Simulation summary

formula & system & functional & remark & ⁷¹Ga NMR quadrupolar coupling parameter C_Q [MHz] & electric field gradient asymmetry parameter \\
\hline
non-crystalline Ga-Zn oxide of metal composition Ga:Zn = 5:1 & Ga atom (neighbours O at 1.95, 1.98, 2.07, 2.12 and 2.13 Å; H at 1.71 Å; nearest metal Ga at 2.69 Å; 1.71 Å from the defect) at an O vacancy holding two H (charge 0; as two H on metals; the missing O was bonded to 3 Ga; nearest metals Ga at 1.7 Å, Ga at 1.9 Å, Ga at 2.1 Å, Zn at 2.9 Å and Ga at 3.0 Å) & r²SCAN & such values missed their lab check; a learned potential made the glass & 17.9 & 0.87 \\